Within N12, intermetallic Sr2PtZn in P21/m, #11 is found to have a calculated E_g of 0.00 eV. Ga on the Zn site in sodium zinc phosphide NaZnP in P63/mmc, #194 (1-in-8 replacement) was studied in DFT-r2SCAN (remark: doubtful: the moment doesn't fit the electron count, so bands are partly filled on this k-mesh), where its net spin magnetization integrated over the cell equals 0.630 μB and its largest local magnetic moment (spin contribution) equals 0.095 μB. the (1 1 0) intermetallic MgNbCo2 surface in Fm-3m, #225 (10.6 Å thick) was studied in DFT-HSE06, where its magnetic moment per atom equals 0.53 μB per atom. the (11-20) Cd2Zn2S3Se surface in R3m, #160 (8.0 Å thick) was studied in HISS (remark: doubtful: it includes the strain energy of another functional's geometry), where its surface formation energy equals 0.41 J/m2.